Simulation summary

Crystal; Symmetry; Case; Theory; Remark; κ_ph at T = 200 K [W/mK]; κ_ph at T = 400 K [W/mK]; κ_ph at T = 600 K [W/mK]
monoclinic HfO2; -; substitutional Sn on the Hf site, q = -2, defect density 1×10²⁰ cm⁻³, without phonon-carrier scattering, orientational average; HSE06 (partly with r2SCAN force constants) + T-matrix and Boltzmann transport; "the same calculation in r2SCAN missed its lab check on dopants that give free carriers; the defect's scattering is probably a little low; the host's anharmonic force constants fit less well than usual"; 16.0; 8.33; 5.83
C; Fd-3m; F at a substitutional site, charge state -1, 2 unpaired electrons, free-carrier scattering neglected, defect concentration 1 × 10²⁰ cm⁻³; r2SCAN + T-matrix and Boltzmann transport; "this method missed its lab check on dopants that give free carriers; leaves out scattering by the defect's spin or reorientation"; 1150; 493; 417